{"formula": "LiAg3In2Cl6", "sg": "C2", "xc": "DFT (PBEsol)", "remark": "doubtful", "effective mass of electrons [m_e]": 0.61}